La$_{6}$NiIr$_{2}$ [P2$_{1}$/c]
functional: r2SCAN meta-GGA
mean atoms-in-molecules (AIM) charge on La: 0.96 e
mean atoms-in-molecules (AIM) charge on Ni: -1.46 e
mean atoms-in-molecules (AIM) charge on Ir: -2.16 e

Ti$_{3}$CSbN [P-3m1]
functional: r2SCAN meta-GGA
mean atoms-in-molecules (AIM) charge on Ti: 1.59 e
mean atoms-in-molecules (AIM) charge on C: -1.97 e
mean atoms-in-molecules (AIM) charge on Sb: -0.91 e
mean atoms-in-molecules (AIM) charge on N: -1.89 e

TlMn$_{2}$Se$_{4}$ [P2/m]
functional: r2SCAN+rVV10
mean atoms-in-molecules (AIM) charge on Tl: 0.57 e
mean atoms-in-molecules (AIM) charge on Mn: 1.18 e
mean atoms-in-molecules (AIM) charge on Se: -0.73 e

KPF$_{6}$ [R-3]
functional: r2SCAN meta-GGA
mean atoms-in-molecules (AIM) charge on K: 0.94 e
mean atoms-in-molecules (AIM) charge on P: 4.00 e
mean atoms-in-molecules (AIM) charge on F: -0.82 e

CsCo(SeO$_{4}$)$_{2}$ [P-1]
functional: r2SCAN+U
mean atoms-in-molecules (AIM) charge on Cs: 0.92 e
mean atoms-in-molecules (AIM) charge on Co: 1.87 e
mean atoms-in-molecules (AIM) charge on Se: 2.98 e
mean atoms-in-molecules (AIM) charge on O: -1.10 e

CsAg$_{2}$GaF$_{6}$ [R-3]
functional: r2SCAN meta-GGA
mean atoms-in-molecules (AIM) charge on Cs: 0.92 e
mean atoms-in-molecules (AIM) charge on Ag: 0.78 e
mean atoms-in-molecules (AIM) charge on Ga: 2.19 e
mean atoms-in-molecules (AIM) charge on F: -0.78 e

Sc4Ru2CuIn [R-3m]
functional: r2SCAN meta-GGA
mean atoms-in-molecules (AIM) charge on Sc: 1.49 e
mean atoms-in-molecules (AIM) charge on Ru: -1.95 e
mean atoms-in-molecules (AIM) charge on Cu: -1.11 e
mean atoms-in-molecules (AIM) charge on In: -0.96 e

ZnNi$_{2}$O$_{3}$(O$_{2}$) [Pmmn]
functional: r2SCAN+U+rVV10
mean atoms-in-molecules (AIM) charge on Zn: 1.37 e
mean atoms-in-molecules (AIM) charge on Ni: 1.36 e
mean atoms-in-molecules (AIM) charge on O: -0.82 e

RuIrGe2 [Pmc21]
functional: r2SCAN meta-GGA
mean atoms-in-molecules (AIM) charge on Ru: -0.27 e
mean atoms-in-molecules (AIM) charge on Ir: -0.61 e
mean atoms-in-molecules (AIM) charge on Ge: 0.44 e

Sr4AuBi2 [R-3m]
functional: r2SCAN+rVV10
mean atoms-in-molecules (AIM) charge on Sr: 1.33 e
mean atoms-in-molecules (AIM) charge on Au: -1.32 e
mean atoms-in-molecules (AIM) charge on Bi: -2.00 e

Y$_{3}$RhPt$_{2}$In$_{3}$ [P-62m]
functional: r2SCAN meta-GGA
mean atoms-in-molecules (AIM) charge on Y: 1.73 e
mean atoms-in-molecules (AIM) charge on Rh: -1.33 e
mean atoms-in-molecules (AIM) charge on Pt: -1.90 e
mean atoms-in-molecules (AIM) charge on In: -0.02 e

Al$_{2}$CS [P-4m2]
functional: r2SCAN meta-GGA
mean atoms-in-molecules (AIM) charge on Al: 2.33 e
mean atoms-in-molecules (AIM) charge on C: -2.95 e
mean atoms-in-molecules (AIM) charge on S: -1.71 e

K$_{2}$AcNpO$_{6}$ [P2$_{1}$/c]
functional: r2SCAN meta-GGA
mean atoms-in-molecules (AIM) charge on K: 0.86 e
mean atoms-in-molecules (AIM) charge on Ac: 2.31 e
mean atoms-in-molecules (AIM) charge on Np: 2.93 e
mean atoms-in-molecules (AIM) charge on O: -1.16 e

Ti$_{4}$W$_{2}$Ga$_{3}$C$_{3}$ [C2/c]
functional: r2SCAN meta-GGA
mean atoms-in-molecules (AIM) charge on Ti: 1.50 e
mean atoms-in-molecules (AIM) charge on W: 0.83 e
mean atoms-in-molecules (AIM) charge on Ga: -0.69 e
mean atoms-in-molecules (AIM) charge on C: -1.86 e

CuOsBr6 [C2/m]
functional: r2SCAN+U+rVV10
mean atoms-in-molecules (AIM) charge on Cu: 0.78 e
mean atoms-in-molecules (AIM) charge on Os: 1.11 e
mean atoms-in-molecules (AIM) charge on Br: -0.32 e

Y$_{2}$RuSnSi [C2/m]
functional: r2SCAN meta-GGA
mean atoms-in-molecules (AIM) charge on Y: 1.61 e
mean atoms-in-molecules (AIM) charge on Ru: -1.34 e
mean atoms-in-molecules (AIM) charge on Sn: -1.50 e
mean atoms-in-molecules (AIM) charge on Si: -0.39 e

Rb$_{6}$SnBr$_{8}$ [R-3]
functional: r2SCAN+rVV10
mean atoms-in-molecules (AIM) charge on Rb: 0.84 e
mean atoms-in-molecules (AIM) charge on Sn: 1.17 e
mean atoms-in-molecules (AIM) charge on Br: -0.78 e

Ti4Fe3Co2 [P-3m1]
functional: r2SCAN meta-GGA
mean atoms-in-molecules (AIM) charge on Ti: 1.24 e
mean atoms-in-molecules (AIM) charge on Fe: -0.87 e
mean atoms-in-molecules (AIM) charge on Co: -1.18 e

kesterite Ag$_{2}$ZnSnTe$_{4}$
functional: r2SCAN+rVV10
mean atoms-in-molecules (AIM) charge on Ag: 0.14 e
mean atoms-in-molecules (AIM) charge on Zn: 0.58 e
mean atoms-in-molecules (AIM) charge on Sn: 0.81 e
mean atoms-in-molecules (AIM) charge on Te: -0.42 e

GeTa$_{2}$O$_{6}$ [Cc]
functional: r2SCAN meta-GGA
mean atoms-in-molecules (AIM) charge on Ge: 1.43 e
mean atoms-in-molecules (AIM) charge on Ta: 3.04 e
mean atoms-in-molecules (AIM) charge on O: -1.25 e

Rb$_{2}$LiCrCl$_{6}$ [P-3m1]
functional: r2SCAN+U+rVV10
mean atoms-in-molecules (AIM) charge on Rb: 0.88 e
mean atoms-in-molecules (AIM) charge on Li: 0.90 e
mean atoms-in-molecules (AIM) charge on Cr: 1.65 e
mean atoms-in-molecules (AIM) charge on Cl: -0.72 e

orthorhombic CrI$_{2}$
functional: r2SCAN+U+rVV10
mean atoms-in-molecules (AIM) charge on Cr: 1.11 e
mean atoms-in-molecules (AIM) charge on I: -0.55 e

LiYPaSe4 [Imma]
functional: r2SCAN+rVV10
mean atoms-in-molecules (AIM) charge on Li: 0.90 e
mean atoms-in-molecules (AIM) charge on Y: 1.96 e
mean atoms-in-molecules (AIM) charge on Pa: 2.13 e
mean atoms-in-molecules (AIM) charge on Se: -1.25 e

YRhBi$_{2}$ [I4/mmm]
functional: r2SCAN+rVV10
mean atoms-in-molecules (AIM) charge on Y: 1.68 e
mean atoms-in-molecules (AIM) charge on Rh: -0.86 e
mean atoms-in-molecules (AIM) charge on Bi: -0.41 e

La$_{3}$Ir$_{2}$In$_{3}$ [C2/m]
functional: r2SCAN meta-GGA
mean atoms-in-molecules (AIM) charge on La: 1.37 e
mean atoms-in-molecules (AIM) charge on Ir: -1.42 e
mean atoms-in-molecules (AIM) charge on In: -0.42 e

Ag$_{2}$MgInS$_{4}$ [I-4]
functional: r2SCAN meta-GGA
mean atoms-in-molecules (AIM) charge on Ag: 0.48 e
mean atoms-in-molecules (AIM) charge on Mg: 1.67 e
mean atoms-in-molecules (AIM) charge on In: 1.34 e
mean atoms-in-molecules (AIM) charge on S: -0.99 e

BaCdPH [R-3m]
functional: r2SCAN meta-GGA
mean atoms-in-molecules (AIM) charge on Ba: 1.40 e
mean atoms-in-molecules (AIM) charge on Cd: 0.49 e
mean atoms-in-molecules (AIM) charge on P: -1.30 e
mean atoms-in-molecules (AIM) charge on H: -0.58 e

TiRuAs [Ima2]
functional: r2SCAN meta-GGA
mean atoms-in-molecules (AIM) charge on Ti: 1.44 e
mean atoms-in-molecules (AIM) charge on Ru: -0.55 e
mean atoms-in-molecules (AIM) charge on As: -0.90 e

C8H6ClI [P1]
functional: r2SCAN+rVV10
mean atoms-in-molecules (AIM) charge on C: -0.04 e
mean atoms-in-molecules (AIM) charge on H: 0.07 e
mean atoms-in-molecules (AIM) charge on I: 0.12 e
mean atoms-in-molecules (AIM) charge on Cl: -0.26 e

VMnP [Pnma]
functional: r2SCAN meta-GGA
mean atoms-in-molecules (AIM) charge on V: 1.10 e
mean atoms-in-molecules (AIM) charge on Mn: 0.35 e
mean atoms-in-molecules (AIM) charge on P: -1.45 e

Y$_{12}$Cu$_{5}$Al [Immm]
functional: r2SCAN meta-GGA
mean atoms-in-molecules (AIM) charge on Y: 1.06 e
mean atoms-in-molecules (AIM) charge on Cu: -2.03 e
mean atoms-in-molecules (AIM) charge on Al: -2.58 e

BaCa$_{3}$Pd [I4mm]
functional: r2SCAN+rVV10
mean atoms-in-molecules (AIM) charge on Ba: 0.76 e
mean atoms-in-molecules (AIM) charge on Ca: 0.76 e
mean atoms-in-molecules (AIM) charge on Pd: -3.05 e